First-principles data

| Compound | Symmetry | System | Theory | Remark | Atomic spin population (Voronoi partitioning) [electrons] |
|---|---|---|---|---|---|
| HfO2 | #29 | substitutional Ti on the Hf site (Ti_Hf), charge -2, spin 1, about C1 symmetry, nucleus: Hf with 7 O at 2.06 to 2.28 Å, 3.51 Å from the atom with the most spin | r2SCAN on HSE06 geometries | the electron may be partly the host's own | 0.005 |